Calculated properties

r2SCAN+rVV10 gives an O atom (in OH; bonded to H, and to Si of the surface; donating an H bond to N) of reacted atomic O (turned into OH (with H from the slab, on Si)) on β-Si3N4(0001) with 6.0 Si-H and 6.0 NH per nm² (coverage 0.67 per nm²) (remark: other products may be lower) a bond length O-H of 0.97 Å, a bond length O-Si (to the surface) of 1.64 Å, a hydrogen-bond length from H to its acceptor (donated to N) of 2.01 Å and a height above the adsorbate-free surface's top heavy atom of 1.2 Å. r²SCAN gives boron-doped zinc blende Ga0.75Sc0.25N, 4.17 at.% on the cation sublattice (fully relaxed, single Ga34Sc12B2N48 SQS) (remark: not checked against measurements) an energy relative to the wurtzite phase of 43.6 meV per formula unit.